Crystal	Symmetry	Functional	Result
Ga4AuCu	No. 123	r2SCAN meta-GGA	volume 17 Å^3/atom
MnZnS2	No. 160	r2SCAN meta-GGA	calculated electronic band gap 2.2 eV
Zr6Ga2B	P-62m	r2SCAN meta-GGA	volume 19 Å^3/atom
Au2Mg5Ge	No. 55	r2SCAN meta-GGA	reflectivity (450 nm) 66 %; reflectivity (550 nm) 67 %; reflectivity (633 nm) 68 %; reflectivity (650 nm) 69 %